subsurface interstitial P under the Al-terminated γ-TiAl(110) surface, indices of the four-atom cell, 1.5 P atoms/nm², most stable site up to 2.15 Å deep by rev-vdW-DF2 -> height h of P above the top atoms of the bare surface -2.34 angstrom, P–Ti NN distance 2.30 angstrom, P–Al NN distance 2.30 angstrom, net Bader charge of P -2.19 e